the homogeneous gas reaction RhH(CO)₄ + SiCl₂ → Rh(SiHCl₂)(CO)₄ (bond insertion) was studied in ωB97X-D3(BJ), where its entropy change of the reaction at 298 K and 1 bar equals -175.8 J/(mol K) and its change in zero-point energy on reaction equals 7.5 kJ/mol.
Within DFT-HSE06, the Ga_Al–Si_Al pair in alpha-alumina (R-3c) (charge 0, spin 1/2, about C3 symmetry, nucleus: O with 3 Al at 1.81 to 1.91 Å and 1 Ga at 1.96 Å, 1.96 Å from the atom with the most spin, mean of 3 alike) (remark: this charge is never the stable one) is found to have an oxygen-17 hyperfine interaction tensor eigenvalue closest to zero of -151 MHz, an intermediate-magnitude principal value of the ¹⁷O hyperfine tensor of -151 MHz, a largest-magnitude principal value of the ¹⁷O hyperfine tensor of -204 MHz and a core-polarization contribution to the ¹⁷O isotropic hyperfine coupling constant of 11.6 MHz.
the aqueous cleavage of the Ge-Ge bond of GeH3-GeH3 (a cluster model of germanium) by HF2⁻ with NH4⁺ (3 additional explicit water molecules, 1 M preassociated etchant, direct pathway without adduct formation) was studied in PBE0-D3(BJ)/SMD//B3LYP-D4 (remark: this method missed its lab check; ωB97M-V's barriers for Ge and SiGe are far above those from measured etch rates), where its overall free-energy barrier ΔG‡ (25 °C, largest climb from the reactants or any earlier minimum) equals 152.9 kJ/mol and its log10 of the reaction rate per bond in 1/s from the Eyring equation at 25 °C with the preassociated etchant complex at 1 M equals -14.0.
An ordered monolayer of the sulfonic acid C10H5F17O3S (R-SO3H → RSO3* + ½ H2, R = 1H,1H,2H,2H-perfluorodecyl) on bare Cu(100) substrate (Γ = 2.25 molecules nm⁻², 1/cell) was studied in BEEF-vdW on rev-vdW-DF2 geometries (remark: not checked against measurements), where its reaction energy per molecule relative to the uncoated surface and gas-phase molecules (negative = favorable) equals -1.67 eV and its Φ_bare equals 4.73 eV.
Within DFT-r2SCAN, an O atom (bonded to 4 In; 2.24 Å from the defect) at interstitial H (charge +1; as a hydroxyl; nearest metals In at 2.5 Å, In at 2.5 Å, In at 2.6 Å, In at 2.9 Å and Ga at 3.0 Å) in amorphous ternary oxide containing indium and gallium in a mole ratio of 2 to 1 (remark: not checked against measurements; a learned potential made the glass; without the cell's charged background, about 0.2 eV higher per unit of positive charge; with the core hole its sign may differ) is found to have an initial-state O 1s core-level shift (CLS) from the mean O binding energy in the defect-free film of -0.21 eV and an O 1s binding energy shift in the initial-state approximation, relative to the same atom without the defect of 0.00 eV.
Within DFT-HSE06, missing O atom with H added, near the boundary of amorphous HfO₂ on amorphous InGaZnO₄ (depth in a-InGaZnO₄ = 0.8 Å, relative to interface 1) (remark: one site in one model; one charge is only metastable; the glass itself may hold the carrier; the passivant doesn't stay bonded at the defect; includes a wider rearrangement of the stack; this method missed its lab check) is found to have a (+3/+1) charge transition level above the VBM of amorphous InGaZnO₄ of 3.46 eV.
a bilayer of ZrSSe (S-Zr-Se from the bottom) on SnS2 in AbC BaC stacking (sites lettered from the bottom, anions in capitals, strained to a common lattice) was studied in rev-vdW-DF2 (remark: not checked against measurements; sensitive to the choice of valence shells), where its stacking energy with respect to AbC AcB equals -15.82 meV per unit cell and its interlayer spacing d (between the facing atomic planes) equals 2.927 Å.
Within PBEsol on HSE06 geometries, the Be_B–v_N pair in h-boron nitride (experimental lattice parameters, charge state -1, S = 1/2, approximately C_2v symmetry) is found to have a N↑ − N↓ summed over all B atoms of 0.78 electrons, a N↑ − N↓ summed over all Be atoms of 0.09 electrons and a N↑ − N↓ summed over all N atoms of 0.14 electrons.
Within ωB97X-D3(BJ), the gas-phase reaction HfCp2Cl2 + Si(OH)(NH2)3 → Hf(OSi(NH2)3)CpCl2 + CpH (second reactant: a molecular model of a silanol on nitride; surface modeled: silicon nitride) (remark: the new group bends back onto the metal, which a surface may not allow) is found to have a length of the newly formed Hf–O bond in the first product of 2.00 Å, a Mayer bond index for the Hf-O bond formed in the first product of 0.95 and a Hirshfeld atomic charge of hafnium in product 1 of 0.60 e.
the reaction HI* → H* + I* on Ir(111) precovered with 1.9 (Cp) per nm² (slab cell with a surface area of 1.61 nm²) was studied in harmonic transition-state theory on RPBE//rev-vdW-DF2 (remark: the layer has a lower arrangement that the search missed; counts from the reactant's rearranged layer; the top may be too high, as its layer is in a higher form than the reactant's; any barrier to entering the layer is left out; the saddle is mainly another motion than the bond's breaking), where its log10 of the reactive sticking probability at 300 °C, assuming no blocking by the layer equals -5.7.
The B_Si–Ge_Si pair in β-silicon nitride (charge 0, spin 1/2, about Cs symmetry, nucleus: Si with 4 N at 1.73 to 1.76 Å, 3.22 Å from the atom with the most spin, mean of 2 alike) was studied in r²SCAN on HSE06 geometries, where its spin-up minus spin-down electron count in the atom's Voronoi cell equals 0.000 electrons.
Within RPBE on r²SCAN geometries, the recoil ejection of Mo from the surface of monolayer of MoS₂ with S replaced by F at 1.4 per nm² (Mo given momentum along the outward surface normal, 5 Mo-S and 1 Mo-F bonds to the rest of the surface, Δz = 1.58 Å below the highest atom, 1.40 nm² cell, 0 K) (remark: not checked against measurements) is found to have an energy to remove a neutral Mo atom to infinity without relaxation of 11.17 eV.
the reaction WH2Cp2(g) + 4 CH3OH(g) → W(s) + 5 C2H4(g) + 4 HCHO(g) was studied in RPBE//rev-vdW-DF2 (remark: this method missed its lab check, putting depositions too far uphill), where its reaction energy (electronic) equals 2.95 eV, its reaction free energy at 200 °C with each gas at 1 bar equals -0.70 eV, its reaction free energy at 300 °C with each gas at 1 bar equals -1.36 eV and its reaction free energy at 400 °C with each gas at 1 bar equals -2.02 eV.
Within rev-vdW-DF2, the reaction CH3CH2I* → CH2CH2I* + H* on Mo(110) precovered with 2.3 acac per nm² (1.75 nm² cell, acac: acetylacetonate) (remark: this method missed its lab check on clean surfaces' barriers; the layer has a lower arrangement that the search missed; the path may rise further; only an estimate, as no saddle converged; a reactant or product has no intact minimum; further bonds break past the saddle) is found to have a reaction barrier measured from the adsorbed reactant of 0.28 eV.
Within RPBE//rev-vdW-DF2, PH₃(ads) → PH₂(ads) + H(ads) on Si-terminated Mo₅Si₃(110) (remark: not checked against measurements) is found to have a reaction energy with each species adsorbed separately of -0.96 eV.
A Moᵢ center in Si₂CN₄ (silicon carbodiimide nitride) (Aea2) was studied in r²SCAN with HSE06 band edges (remark: a lower state may be missing; less sure for a partly filled d or f shell; the carriers may be the host's own; a charge may not be stable; the host's gap may be too narrow), where its (-2/-1) double acceptor level above the valence band equals 5.00 eV and its (-2/-1) double acceptor level below the conduction band equals 0.77 eV.
The etch step (*O)2SiF2 + HF(g) + HF(g) → (*O)SiF3 + *OH + HF(g) (HF breaking the Si-O back bond, with a second HF as the proton's relay; once the site has reacted with 1 HF) on α-cristobalite SiO₂(101) with 4.9 NH₂ per nm² (A_cell = 1.63 nm²) was studied in r²SCAN+rVV10 (remark: the surface is metastable, as it has a lower form), where its bond length d_Si–F in the product for the bond formed in the reaction equals 1.57 Å and its bond length d_O–H in the product for the bond formed in the reaction equals 0.97 Å.
A Zr atom (bonded to 6 O at 2.05 to 2.26 Å and 1 F at 2.25 Å; bonded to the added F; 3.0 Å into the orthorhombic Hf0.5Zr0.5O2 from the electrode's outer plane that the polarization points away from) at interstitial F (2.1 Å into the orthorhombic Hf0.5Zr0.5O2 from the electrode's outer plane that the polarization points away from) in a stack of orthorhombic Hf₀.₅Zr₀.₅O₂ sandwiched between two TiN(111) electrodes with 5.6 extra O/nm² was studied in r²SCAN ΔSCF (remark: atoms' shifts narrowly missed their lab check; one small model of the interface; the oxide has a head-to-head domain wall; a final state screened by an electron from the metal, up to 1 eV under the poorly screened one; the oxide's binding energies are probably too high), where its offset of the solid's Fermi-referenced Zr 3d binding energy from the vacuum-referenced Zr 3d ionization energy of gaseous ZrF₄ equals -9.10 eV.
Within RPBE on r²SCAN geometries, a Hf_Ta center in TaC (tantalum carbide) (Fm-3m) (remark: not checked against measurements) is found to have a heat of solution of hafnium (references: bulk Hf and bulk Ta) of -0.84 eV.
Within PBEsol (partly with r²SCAN force constants) + T-matrix and Boltzmann transport, a Hf_Ga center in zinc-blende gallium antimonide ([defect] = 1×10²⁰ cm⁻³, q = +1, ignoring scattering from mobile carriers) (remark: the same calculation in r2SCAN missed its lab check on dopants that give free carriers; the defect's scattering is probably a little low; the host's gap nearly or wholly closes in this functional) is found to have a phononic thermal conductivity k_ph at 200 K of 15.6 W/m-K, a phononic thermal conductivity k_ph at 400 K of 9.14 W/m-K and a phononic thermal conductivity k_ph at 600 K of 6.45 W/m-K.
Within DFT-r2SCAN, the Sc_Si–Oᵢ pair in 4H-silicon carbide (P6₃mc) (4H polytype, charge state -1, Si site: 4 C neighbours at 1.88–1.89 Å, C site: 4 Si neighbours at 1.89 Å) is found to have an atoms-in-molecules (AIM) charge of one carbon atom 1.5 Å from the defect's center of -1.35 e, an average partial charge from Bader analysis of 2 carbon atoms 2.3 Å away from the defect center of -2.65 e, an atoms-in-molecules (AIM) charge of one silicon atom 2.5 Å from the defect's center of 2.85 e, an average partial charge from Bader analysis of 2 silicon atoms 2.8 Å away from the defect center of 2.75 e, an average partial charge from Bader analysis of 2 silicon atoms 2.9 Å away from the defect center of 2.75 e and an atoms-in-molecules (AIM) charge of one carbon atom 2.9 Å from the defect's center of -2.67 e.
The Al_Hf–Ga_Hf pair in HfZrO₄ (HZO) (Pc) (polar orthorhombic phase, Hf and Zr in alternate (001) planes, charge -1, spin 1/2, about C1 symmetry, nucleus: Zr with 7 O at 2.05 to 2.34 Å, 3.5 Å from the atom with the most spin) was studied in r²SCAN on HSE06 geometries (remark: this charge is never the stable one; the isotropic part lacks core polarization; in a test radical the isotropic part was over 25% off the all-electron value), where its ⁹¹Zr anisotropic hyperfine coupling constant b (A∥ = a + 2b) equals -0.40 MHz.
Within DFT-HSE06, a threefold-coordinated C atom (Si_3≡C•) near the interface of SiO₂ on polar 4H-SiC faces (0.8 Å into the 4H-SiC from interface 2, the C face, (000-1), of 4H-SiC against SiO2, total charge +1, reaction: C-H → bare C + H on a nearby anion) (remark: one path at one site in one model; the products have a lower arrangement; this method missed its lab check) is found to have an energy of the final state relative to the neutral passivated site alone and a hole at the valence edge of 4H-SiC of 1.68 eV.
Within r²SCAN-D4//ωB97X-D3(BJ), the reactant complex of the gas-phase protolysis Ir(acac)(CO)2 + CH3CH(CH3)OH → Ir(CH3CH(CH3)O)(CO)2 + Hacac (singlet; Hacac: acetylacetone (enol), acac: acetylacetonate) (remark: not checked against measurements) is found to have an enthalpy at 298 K with respect to the infinitely separated reactants of -23.8 kJ/mol.
the OH⁻-induced Si-Si cleavage in water of the SiH₂-SiH₂ linkage in the cyclic a-Si model cluster SiH₂(SiH₂)₄ (with 3 extra explicit water molecules and 1 M etchant, via an associative route) was studied in ωB97M-V/SMD//B3LYP-D4 (remark: this method missed its lab check), where its electronic energy ΔE of the prereaction complex referenced to the free reactants equals -38.2 kJ/mol, its TS1 electronic energy relative to the free reactants (Si-O bond forms) equals -31.2 kJ/mol, its electronic energy ΔE of the first intermediate (an adduct) with the separated reactants as zero equals -47.4 kJ/mol, its E_el(TS2, Si–Si breaking) − E_el(separated reactants) equals -12.8 kJ/mol, its electronic energy of IM2 (bond cleaved, new group attached to the centre) with respect to the isolated reactants equals -56.4 kJ/mol and its electronic energy ΔE of the third TS (transfer of H) measured from the isolated reactants equals -31.1 kJ/mol.
Within r²SCAN+rVV10, Rh(100) + 20.9 Cl/nm² (adsorbed on the bare surface) (1.15 nm² slab cell) (remark: a rebuilt layer, which a real surface needn't reach; its electronic state is in doubt; r2SCAN+rVV10's magnetism here may be an artefact) is found to have a number of severed backbonds in the slab cell of 44.
Within DFT-r2SCAN, a Re_Li center in ferroelectric lithium niobate (R3c) (remark: the spin is unsure) is found to have a Re local moment for q = +5 (PAW sphere) of 0.77 μB, a Re local moment for q = +4 (PAW sphere) of 1.57 μB, a Re local moment for q = +3 (PAW sphere) of 2.37 μB and a Re local moment for q = +2 (PAW sphere) of 1.77 μB.
the formation of one Zn adatom and one surface-bound acac ligand from Zn(acac) adsorbed on Pt(111) (acac: acetylacetonate) was studied in RPBE//rev-vdW-DF2, where its reaction barrier measured from the adsorbed reactant equals 1.15 eV.
Within ωB97X-D3(BJ), the saddle point for the gas-phase BBr₂Cl + HCl → BBrCl₂ + HBr protonolysis reaction (S = 0 pathway) is found to have an absolute value of the imaginary frequency of 908 cm^-1 and a sum of Hirshfeld atomic charges Σq over the fragment from reactant 1 of -0.12 e.
Within r²SCAN+rVV10, AlN in the NaCl (B1) structure containing 25% zinc and 25% germanium on the metal sites (relaxed lattice parameters and positions (zero stress), one Al₂₄Zn₁₂Ge₁₂N₄₈ SQS, no configurational averaging) is found to have a cell volume normalised by the number of cation sites of 17.72 Å³.
Within rev-vdW-DF2, the reaction Ru(cymene)(chd)* → Ru(cyclo[C(C(CH3)2)CHCHC(CH3)CHCH])(chd)* + H* on Ru(0001) precovered with 5.0 O per nm² (1.59 nm² cell, chd: 1,3-cyclohexadiene, cymene: p-cymene) is found to have a length of the breaking C-H bond in the transition state of 1.56 Å, an abs(ν_imag) at the TS, rigid slab of 849 cm^-1, a net atomic Bader charges summed over the adsorbate in the transition state of 0.00 e and a ZPE correction to the forward barrier of -0.19 eV.
Within optB86b-vdW on r²SCAN geometries, a Ti_Hf center in Hf (hafnium) (P6₃/mmc) (remark: not checked against measurements) is found to have a heat of solution of Ti from bulk titanium of 0.15 eV.